Simulation summary

Crystal & System & Theory & Remark & Result \\
\hline
reaction RuO(EtCp)* → Ru(EtCp)* + O* on Ru(10-15) & - & RPBE//rev-vdW-DF2 & - & E$_{TS}$ − E$_{IS}$, with the adsorbed reactant as initial state 0.26 eV \\
the reaction MoCl2* → MoCl* + Cl* on Mo(110) precovered with 7.1 Cl per nm² & 1.12 nm² cell & RPBE//rev-vdW-DF2 & the layer rearranges into a higher form than its reference, and a lower one may exist; the saddle has no imaginary mode on a rigid slab & E$_{TS}$ − E$_{IS}$, with the adsorbed reactant as initial state 0.56 eV; reverse activation energy relative to the separately adsorbed products 0.55 eV \\